formula	system	method	remark	result
splitting of chemisorbed SiF₄ into adsorbed SiF₃ and a fluorine adatom on Si-terminated MoSi₂(112) with the tetragonal structure	-	rev-vdW-DF2	not checked against measurements	energy of reaction with all species adsorbed separately -0.97 eV
surface reaction CH₂CN(ads) + O(ads) → CHCN(ads) + OH(ads) on W(110)	-	r2SCAN+rVV10//rev-vdW-DF2	not checked against measurements	energy of reaction with all species adsorbed separately 0.96 eV
the reaction MoCl5* + SiH3* → MoCl4* + SiH3Cl* on Mo(321)	-	rev-vdW-DF2	this method puts whole depositions too far uphill	energy of reaction with all species adsorbed separately 0.66 eV
the reaction Co(Me-amd)* + H* → Co* + HMe-amd* on Al/Co-terminated CoAl(110)	HMe-amd: N,N'-dimethylacetamidine, Me-amd: N,N'-dimethylacetamidinate	r2SCAN+rVV10//rev-vdW-DF2	this method puts whole depositions too far uphill; the energy of spin polarization is rev-vdW-DF2's; the program warned about an electronic state; the slab's lower magnetic state isn't used	energy of reaction with all species adsorbed separately 0.52 eV
the reaction NiCp2* + H* → Ni(Cp)* + CpH* on Ni/Si-terminated NiSi(111)	-	RPBE//rev-vdW-DF2	this method puts whole depositions too far uphill	energy of reaction with all species adsorbed separately -1.66 eV
reaction Zr(N(CH3)2)2* + H* → Zr(N(CH3)2)* + HN(CH3)2* on Si-terminated ZrSi2(021) (axes c < a < b)	-	rev-vdW-DF2	this method puts whole depositions too far uphill	energy of reaction with all species adsorbed separately 0.49 eV
clean Ru(0001)	reaction CoCp(CO)2 → Co(C5H5)(CO)* + CO* (CoCp(CO)2 = dicarbonyl(cyclopentadienyl)cobalt) at a full inhibitor layer of bis(dimethylamino)dimethylsilane (bound by SiMe2(NMe2)2 → SiC6H17N2* + ½ H2; 1.9 per nm²), A = 1.57 nm² per cell	optB88-vdW//r2SCAN+rVV10	not checked against measurements; the inhibitors move aside, over an unknown barrier	final-state energy with products adsorbed, relative to reactants at infinite separation -2.28 eV
surface reaction SiIN(C(CH₃)(NCH₃))(CH₃)(ads) → Me-amd(ads) + SiI(ads) on NiSi₂(111) (Si termination)	Me-amd: N,N'-dimethylacetamidinate	optB88-vdW//rev-vdW-DF2	not checked against measurements	energy of reaction with all species adsorbed separately 0.00 eV
clean TiSi₂(001) with the C54 structure	reaction SiMe2(NMe2)2 → SiMe2(NMe2)* + NMe2* (with further changes of bonds; SiMe2(NMe2)2 = bis(dimethylamino)dimethylsilane), A = 1.57 nm² per cell	optB88-vdW//r2SCAN+rVV10	not checked against measurements; other bonds change too; the slab has a lower form	final-state energy with products adsorbed, relative to reactants at infinite separation -1.91 eV
reaction Cu(C2H5)* → Cu* + C2H5* on Al-terminated θ-CuAl2(001)	-	optB88-vdW//rev-vdW-DF2	this method puts whole depositions too far uphill; the surface itself rearranges	energy of reaction with all species adsorbed separately -0.23 eV
vitreous Hf₂Si₂O₅N₂	reaction Si-O + HF → Si-F + H-O of one molecule with one Si-O bond, at one 1.6 Å bond picked for a low transition state, with the attacked Si bonded to 3 O and 1 N, and the leaving O to 1 Si and 1 Hf at an angle of 137° to the bond	r2SCAN on r2SCAN+rVV10 geometries	the same calculation in r2SCAN+rVV10 missed its lab check on reaction energies; a learned potential made the glass; other bonds change too; the search is unsure in glasses with a metal; the attacked bond doesn't fully break	ΔE_rxn (vs. free molecule + empty glass, negative = favourable) -0.68 eV
clean Cu(111)	reaction Ru(dmbd)(CO)3 → Ru(dmbd)(CO)2* + CO* (Ru(dmbd)(CO)3 = tricarbonyl(2,3-dimethylbutadiene)ruthenium) at a full inhibitor layer of ethanol (bound by EtOH → C2H5O* + ½ H2; 4.7 per nm²), less one molecule per cell,, A = 1.48 nm² per cell	r2SCAN+rVV10	not checked against measurements; the inhibitors move aside, over an unknown barrier	final-state energy with products adsorbed, relative to reactants at infinite separation -0.32 eV
amorphous WO₃ with an OH density of 4.1 nm⁻², as a model of native W oxide	reaction SiMe2(NMe2)2 → SiMe2(NMe2)* + NMe2* (SiMe2(NMe2)2 = bis(dimethylamino)dimethylsilane), A = 1.46 nm² per cell	rev-vdW-DF2//r2SCAN+rVV10	not checked against measurements; one patch of a glass that a learned potential made	final-state energy with products adsorbed, relative to reactants at infinite separation -1.38 eV
*SiHF₃ → *SiF₃ + *H on Mo₅Si₃(110) (Si-terminated)	-	RPBE//rev-vdW-DF2	not checked against measurements	energy of reaction with all species adsorbed separately -0.70 eV
CNC(CH₃)(O)NC(ads) → CH₃C(O)NC(ads) + CN(ads) on Ni(111)	-	RPBE//rev-vdW-DF2	not checked against measurements	energy of reaction with all species adsorbed separately -0.84 eV
SiCl₄(ads) → SiCl₃(ads) + Cl(ads) on Si-terminated PtSi(011) (axes b < a < c)	-	RPBE//rev-vdW-DF2	not checked against measurements	energy of reaction with all species adsorbed separately -1.35 eV
fluorinated α-Al₂O₃ (0001) surface with an F coverage of 15.3 nm⁻²	ligand transfer F* + Si(CH3)3(NMe2) → NMe2* + SiF(CH3)3, which hands NMe2 to a top Al atom (originally bonded to 3 O and 3 F), surface area of 1.37 nm² per cell	rev-vdW-DF2//r2SCAN+rVV10	not checked against measurements; a surface atom is also pulled from its site	reaction energy to the adsorbed products, referenced to the separated reactants, excluding desorption 1.33 eV
CN(ads) → C(ads) + N(ads) on IrAl(110) with Al/Ir termination	-	r2SCAN+rVV10//rev-vdW-DF2	not checked against measurements	energy of reaction with all species adsorbed separately 1.12 eV
Si₃₆N₂₂C₂₈H₅₄ model of a-SiCN:H at 39 at% H	reaction Si-N + HCl → Si-Cl + H-N of one molecule with one Si-N bond, at one 1.79 Å bond picked for a low product and as typical, with the attacked Si bonded to 4 N, and the leaving N to 3 Si at angles of 112° and 127° to the bond	r2SCAN on r2SCAN+rVV10 geometries	the same calculation in r2SCAN+rVV10 missed its lab check on reaction energies; the glass is a bond-switching model	ΔE_rxn (vs. free molecule + empty glass, negative = favourable) -1.47 eV
bond scission of adsorbed CHC(O)O that gives CC(O)O* and H* on iridium (211)	-	rev-vdW-DF2	not checked against measurements	energy of reaction with all species adsorbed separately -0.48 eV
a-Si₃N₄ with an areal density of 4.3 per nm² for NH₂ and 4.3 per nm² for NH	reaction N-H* + Ru(dmbd)(CO)3 → N-Ru(CO)3(dmbd·H)* (Ru(dmbd)(CO)3 = tricarbonyl(2,3-dimethylbutadiene)ruthenium), A = 1.16 nm² per cell	ωB97M-V//r2SCAN+rVV10	not checked against measurements; its edge-sharing tetrahedra may be unusually reactive; one patch of a glass that a learned potential made; the slab has a lower form	final-state energy with products adsorbed, relative to reactants at infinite separation 0.65 eV
otherwise H-covered GaN(0001)	reaction C2H5* → H* + C2H4(g) (β-hydride elimination; the group's β H atom goes to a surface Ga atom that is two bonds from its site) at two neighbouring top atoms (Ga-C2H5 and Ga-H), H on three top atoms in four, 1.05 nm² cell	rev-vdW-DF2//r2SCAN+rVV10	not checked against measurements	ΔE_rxn (separated products) 1.55 eV; pre-desorption reaction energy (to adsorbed products) 0.89 eV; product desorption energy 0.67 eV
H loss from adsorbed C₂H₂ to give CHC* and H* on β-Mo₂N(001) with Mo/N termination	-	RPBE//rev-vdW-DF2	not checked against measurements	energy of reaction with all species adsorbed separately -0.06 eV
reaction AlF* → Al* + F* on the Al/Ni-terminated NiAl(110) surface	-	rev-vdW-DF2	this method puts whole depositions too far uphill	energy of reaction with all species adsorbed separately 1.30 eV
SiC (4H polytype, (0001) surface, one OH bound to each top Si)	reaction O-H* + SiMe3(NMe2) → O-SiMe3* + HNMe2 (SiMe3(NMe2) = (dimethylamino)trimethylsilane), A = 0.98 nm² per cell	ωB97M-V//r2SCAN+rVV10 with a CCSD(T) cluster correction	not checked against measurements; on the hexagonally stacked one of this polytype's two terraces	final-state energy with products adsorbed, relative to reactants at infinite separation -0.89 eV; net reaction energy with reactants and products at infinite separation -0.48 eV; by-product desorption energy 0.41 eV
the reaction SiClCH2CHCH2* → CH2CHCH2* + SiCl* on Si-terminated CoSi2(111)	-	RPBE//rev-vdW-DF2	not checked against measurements	energy of reaction with all species adsorbed separately -0.16 eV
H/Si(001)-(2×1)	reaction Cl(g) + H* → HCl(g) (abstraction by a radical) at a surface Ge atom next to Ge, A = 2.36 nm² per surface cell	RPBE//r2SCAN+rVV10	not checked against measurements	net reaction energy including product desorption, from separated reactants to separated products -1.47 eV; reaction energy to the adsorbed product state, referenced to the separated reactants, before desorption -1.39 eV; product desorption energy -0.08 eV
hydroxylated monoclinic ZrO₂(1̄11) facet bearing 4.5 bridging OH groups per square nanometer	reaction Ru(EtCp)2 → Ru(EtCp)* + EtCp* (Ru(EtCp)2 = bis(ethylcyclopentadienyl)ruthenium), A = 1.33 nm² per cell	HSE06-D3(BJ)//r2SCAN+rVV10	not checked against measurements	final-state energy with products adsorbed, relative to reactants at infinite separation 0.63 eV
amorphous HfO₂ with 6.7 OH/nm²	reaction [C4H10O3P]H* + Hf(NMe2)4 → [C4H10O3P]Hf(NMe2)3* + HNMe2 (Hf(NMe2)4 = tetrakis(dimethylamido)hafnium) at a full inhibitor layer of butylphosphonic acid (bound by BuPO3H2 + OH* → PC4H10O3* + H2O; 3.3 per nm²), A = 1.19 nm² per cell	optB88-vdW//r2SCAN+rVV10	not checked against measurements; one patch of a glass that a learned potential made; the separated products may be too high	net reaction energy with reactants and products at infinite separation -0.97 eV
the reaction Al(hfac)(CH3)* → Al(hfac)* + CH3* on Rh(111)	hfac: hexafluoroacetylacetonate	r2SCAN+rVV10//rev-vdW-DF2	this method puts whole depositions too far uphill; the slab's lower magnetic state isn't used	energy of reaction with all species adsorbed separately 0.46 eV
elementary step Ta(NH)Cl₂* → TaNCl₂* + H* on the N-terminated (101̄1) surface of ε-phase TaN	-	rev-vdW-DF2	this method puts whole depositions too far uphill	energy of reaction with all species adsorbed separately -0.71 eV
vitreous Y₂Si₂O₇	reaction Y-O + H2O → Y-OH + H-O of one molecule with one Y-O bond, mean from a sample of 3 typical bonds	PBE0-D3(BJ) on r2SCAN+rVV10 geometries	the same calculation in r2SCAN+rVV10 missed its lab check on reaction energies; a learned potential made the glass; the search is unsure in glasses with a metal; many such bonds gave no path; at some sites the attacked bond doesn't fully break	ΔE_rxn (vs. free molecule + empty glass, negative = favourable) 0.17 eV